{"compound": "ordered Zr0.25Hf0.5Ti0.25O2", "space_group": "C222, No. 21", "method": "HSE06 hybrid DFT", "calculated VBM–CBM gap [eV]": 4.49}
{"compound": "AuGa3", "space_group": "Fm-3m, No. 225", "method": "optB86b-vdW", "calculated VBM–CBM gap [eV]": 0.00}
{"compound": "WSTe", "space_group": "R3m, No. 160", "system": "R3m atomic arrangement with 55% mixed pairs", "method": "HSE06+D3(BJ)", "calculated VBM–CBM gap [eV]": 1.35}
{"compound": "CuPt-ordered Ga0.5Al0.5As", "space_group": "R3m, No. 160", "system": "under uniaxial strain of -4.5% in the [0001] direction", "method": "HSE06@PBE", "calculated VBM–CBM gap [eV]": 1.07}
{"compound": "BaSrTiSnO6", "space_group": "F-43m", "method": "HSE06+D3(BJ)-ATM", "calculated VBM–CBM gap [eV]": 4.98}
{"compound": "Al2SeS", "space_group": "P-6m2", "system": "-3.6% biaxial strain in the (0001) plane, other dimensions held", "method": "HSE06@PBE", "calculated VBM–CBM gap [eV]": 2.07}
{"compound": "scheelite HfGeO4", "method": "DFT (PBEsol)", "calculated VBM–CBM gap [eV]": 3.87}
{"compound": "cubic BP", "system": "under uniaxial strain of -1% in the [111] direction", "method": "GW (G0W0@PBE)", "calculated VBM–CBM gap [eV]": 1.83, "experiment": "unstrained BP (zincblende, F-43m): band gap 2.1 eV (300 K)"}